DFT results

TiTaRe2 in P3m1, trigonal; r2SCAN; density 15.28 g/cc; energy relative to competing phases 287 meV atom⁻¹; cohesive energy Ec 7.16 eV per atom; DOS(EF) 1.07 per eV per atom
ordered ScZr0.5Ti0.5N2 in R-3m, rhombohedral; r2SCAN; density 5.37 g/cc; energy relative to competing phases 32 meV atom⁻¹; cohesive energy Ec 6.76 eV per atom; DOS(EF) 0.30 per eV per atom